DFT results

According to r2SCAN+rVV10, ordered AgGaTe<sub>1.5</sub>Se<sub>0.5</sub> [C2, #5] has a root-mean-square displacement of Ag along one axis at 0 K of 0.054 Å, a root-mean-square displacement of Ga along one axis at 0 K of 0.046 Å, a root-mean-square displacement of Te along one axis at 0 K of 0.042 Å and a root-mean-square displacement of Se along one axis at 0 K of 0.046 Å.
At the DFT (r2SCAN) level, TlCdN<sub>3</sub>O<sub>6</sub> [R3, #146] shows a root-mean-square displacement of Tl along one axis at 0 K of 0.049 Å, a root-mean-square displacement of Cd along one axis at 0 K of 0.042 Å, a root-mean-square displacement of N along one axis at 0 K of 0.066 Å and a root-mean-square displacement of O along one axis at 0 K of 0.078 Å.
According to r2SCAN+rVV10, GaZnAgTe<sub>3</sub> [Cm, #8] has a root-mean-square displacement of Ag along one axis at 0 K of 0.052 Å, a root-mean-square displacement of Zn along one axis at 0 K of 0.051 Å, a root-mean-square displacement of Ga along one axis at 0 K of 0.047 Å and a root-mean-square displacement of Te along one axis at 0 K of 0.041 Å.
According to r2SCAN+rVV10, Ag<sub>2</sub>BaSiTe<sub>2</sub>Se<sub>2</sub> [C2, #5] has a root-mean-square displacement of Ag along one axis at 0 K of 0.059 Å, a root-mean-square displacement of Ba along one axis at 0 K of 0.044 Å, a root-mean-square displacement of Si along one axis at 0 K of 0.050 Å, a root-mean-square displacement of Te along one axis at 0 K of 0.042 Å and a root-mean-square displacement of Se along one axis at 0 K of 0.048 Å.
According to r2SCAN+U, Zn2MnO3 [Cc] has a root-mean-square displacement of Zn along one axis at 0 K of 0.044 Å, a root-mean-square displacement of Mn along one axis at 0 K of 0.047 Å and a root-mean-square displacement of O along one axis at 0 K of 0.056 Å.
According to DFT (r2SCAN), Zn4MnS5 [P3m1] has a root-mean-square displacement of Zn along one axis at 0 K of 0.047 Å, a root-mean-square displacement of Mn along one axis at 0 K of 0.051 Å and a root-mean-square displacement of S along one axis at 0 K of 0.050 Å.
At the DFT (r2SCAN) level, WCa<sub>2</sub>SrO<sub>6</sub> [R3, #146] shows a root-mean-square displacement of Sr along one axis at 0 K of 0.041 Å, a root-mean-square displacement of Ca along one axis at 0 K of 0.048 Å, a root-mean-square displacement of W along one axis at 0 K of 0.028 Å and a root-mean-square displacement of O along one axis at 0 K of 0.058 Å.
According to DFT (r2SCAN), GaCdCuS<sub>3</sub> [Cm, #8] has a root-mean-square displacement of Cu along one axis at 0 K of 0.054 Å, a root-mean-square displacement of Cd along one axis at 0 K of 0.045 Å, a root-mean-square displacement of Ga along one axis at 0 K of 0.044 Å and a root-mean-square displacement of S along one axis at 0 K of 0.051 Å.
At the r2SCAN+rVV10 level, ordered MgTe<sub>0.75</sub>Se<sub>0.25</sub> [R3m, #160] shows a root-mean-square displacement of Mg along one axis at 0 K of 0.063 Å, a root-mean-square displacement of Te along one axis at 0 K of 0.045 Å and a root-mean-square displacement of Se along one axis at 0 K of 0.048 Å.
According to DFT (r2SCAN), TlLuC<sub>2</sub>O<sub>6</sub> [C2/c, #15] has a root-mean-square displacement of Tl along one axis at 0 K of 0.045 Å, a root-mean-square displacement of Lu along one axis at 0 K of 0.033 Å, a root-mean-square displacement of C along one axis at 0 K of 0.054 Å and a root-mean-square displacement of O along one axis at 0 K of 0.069 Å.
At the r2SCAN+U level, CaMo<sub>3</sub>B<sub>4</sub>O<sub>12</sub> [C2, #5] shows a root-mean-square displacement of Ca along one axis at 0 K of 0.051 Å, a root-mean-square displacement of Mo along one axis at 0 K of 0.032 Å, a root-mean-square displacement of B along one axis at 0 K of 0.052 Å and a root-mean-square displacement of O along one axis at 0 K of 0.057 Å.
According to r2SCAN+U, VTiO<sub>4</sub> [Pmn2<sub>1</sub>, #31] has a root-mean-square displacement of Ti along one axis at 0 K of 0.039 Å, a root-mean-square displacement of V along one axis at 0 K of 0.037 Å and a root-mean-square displacement of O along one axis at 0 K of 0.056 Å.
According to r2SCAN+rVV10, SnGe<sub>2</sub>Se<sub>3</sub> [P3m1, #156] has a root-mean-square displacement of Sn along one axis at 0 K of 0.043 Å, a root-mean-square displacement of Ge along one axis at 0 K of 0.050 Å and a root-mean-square displacement of Se along one axis at 0 K of 0.046 Å.
At the DFT (r2SCAN) level, β-ZnP<sub>2</sub>O<sub>6</sub> shows a root-mean-square displacement of Zn along one axis at 0 K of 0.047 Å, a root-mean-square displacement of P along one axis at 0 K of 0.044 Å and a root-mean-square displacement of O along one axis at 0 K of 0.066 Å.
At the r2SCAN+rVV10 level, GaBiSr<sub>2</sub>S<sub>5</sub> [Cmc2<sub>1</sub>, #36] shows a root-mean-square displacement of Sr along one axis at 0 K of 0.045 Å, a root-mean-square displacement of Bi along one axis at 0 K of 0.035 Å, a root-mean-square displacement of Ga along one axis at 0 K of 0.044 Å and a root-mean-square displacement of S along one axis at 0 K of 0.054 Å.
According to r2SCAN+rVV10, In<sub>3</sub>AsSe<sub>3</sub> [Cm, #8] has a root-mean-square displacement of In along one axis at 0 K of 0.044 Å, a root-mean-square displacement of As along one axis at 0 K of 0.044 Å and a root-mean-square displacement of Se along one axis at 0 K of 0.049 Å.
According to r2SCAN+U, Co<sub>2</sub>Sr<sub>3</sub>O<sub>4</sub>Cl<sub>2</sub> [I4/mmm, #139] has a root-mean-square displacement of Sr along one axis at 0 K of 0.040 Å, a root-mean-square displacement of Co along one axis at 0 K of 0.041 Å, a root-mean-square displacement of O along one axis at 0 K of 0.060 Å and a root-mean-square displacement of Cl along one axis at 0 K of 0.057 Å.
According to DFT (r2SCAN), Y<sub>2</sub>VO<sub>8</sub>As [I-4m2, #119] has a root-mean-square displacement of Y along one axis at 0 K of 0.035 Å, a root-mean-square displacement of V along one axis at 0 K of 0.036 Å, a root-mean-square displacement of As along one axis at 0 K of 0.034 Å and a root-mean-square displacement of O along one axis at 0 K of 0.060 Å.
At the DFT (r2SCAN) level, R-Nb2O5 [C2/m] shows a root-mean-square displacement of Nb along one axis at 0 K of 0.032 Å and a root-mean-square displacement of O along one axis at 0 K of 0.060 Å.
At the DFT (r2SCAN) level, NbO<sub>2</sub>F [Cc, #9] shows a root-mean-square displacement of Nb along one axis at 0 K of 0.033 Å, a root-mean-square displacement of O along one axis at 0 K of 0.064 Å and a root-mean-square displacement of F along one axis at 0 K of 0.067 Å.
According to DFT (r2SCAN), ThWO<sub>7</sub>Te [P2<sub>1</sub>/c, #14] has a root-mean-square displacement of Th along one axis at 0 K of 0.029 Å, a root-mean-square displacement of W along one axis at 0 K of 0.029 Å, a root-mean-square displacement of Te along one axis at 0 K of 0.033 Å and a root-mean-square displacement of O along one axis at 0 K of 0.059 Å.
According to r2SCAN+rVV10, PtSe<sub>2</sub>F [P-1, #2] has a root-mean-square displacement of Pt along one axis at 0 K of 0.030 Å, a root-mean-square displacement of Se along one axis at 0 K of 0.039 Å and a root-mean-square displacement of F along one axis at 0 K of 0.073 Å.
According to DFT (r2SCAN), ZnTi<sub>2</sub>O<sub>10</sub>P<sub>2</sub> [Fdd2, #43] has a root-mean-square displacement of Zn along one axis at 0 K of 0.048 Å, a root-mean-square displacement of Ti along one axis at 0 K of 0.040 Å, a root-mean-square displacement of P along one axis at 0 K of 0.041 Å and a root-mean-square displacement of O along one axis at 0 K of 0.061 Å.
According to DFT (r2SCAN), Ga<sub>2</sub>MnSeS<sub>3</sub> [P1, #1] has a root-mean-square displacement of Mn along one axis at 0 K of 0.051 Å, a root-mean-square displacement of Ga along one axis at 0 K of 0.044 Å, a root-mean-square displacement of Se along one axis at 0 K of 0.044 Å and a root-mean-square displacement of S along one axis at 0 K of 0.053 Å.